Simulation summary

ordered Hf₀.₅Zr₀.₅Tc (Fm3̄m) | r2SCAN | net magnetic moment μ: 0.00 μB/atom
CuSbS₃ (Pnma) | HSE06 | net magnetic moment μ: 0.00 μB/atom
Sr24Ca7PtO32 (Amm2) | PBE0 | net magnetic moment μ: 0.00 μB/atom
ordered Sr₀.₂₅Ca₀.₇₅TiO₃ (Pm) | HSE06 | net magnetic moment μ: 0.00 μB/atom
Ca3GeN3 (R-3) | r2SCAN | net magnetic moment μ: 0.00 μB/atom
In2SnS (I-42d) | r2SCAN+rVV10 | net magnetic moment μ: 0.00 μB/atom
rubicline (RbAlSi₃O₈) | r2SCAN+rVV10 | net magnetic moment μ: 0.00 μB/atom
Sc₂C (discandium carbide) (P3̄m1) | r2SCAN | net magnetic moment μ: 0.00 μB/atom